Simulation summary

AlS3Te (P21/c, No. 14); r2SCAN+rVV10; Al 3p orbital occupancy per atom 1.7; Te 5s orbital occupancy per atom 1.9; occupied Te 5s band center relative to the valence band maximum -11.49 eV; Te 5p orbital occupancy per atom 3.3; S 3p orbital occupancy per atom 4.6; occupied S 3p band center relative to the valence band maximum -2.42 eV
Mn3RhTe8 (R-3m, No. 166); r2SCAN+rVV10; Mn 3d partial density of states at the Fermi level per eV per Mn atom 0.20; Rh 4d partial density of states at the Fermi level per eV per Rh atom 0.27; Te 5s partial density of states at the Fermi level per eV per Te atom 0.006; Te 5p partial density of states at the Fermi level per eV per Te atom 0.44
Ag2BaGa2 (P4/nmm, No. 129); DFT (r2SCAN); hyperbolic window width 0.00 eV; mean ε2 over 800–2500 nm (interband only, no Drude term) 37
Ba3MgGeN4 (Pnna); DFT (r2SCAN); m_e* (DOS) 0.47 m0; conduction-band effective DOS at 300 K 8e+18 cm⁻³; E_CB2 − E_CB1 0.33 eV; m_h* 1.6 m0; hole density-of-states effective mass 3.3 m0; N_v at 300 K 1.5e+20 cm⁻³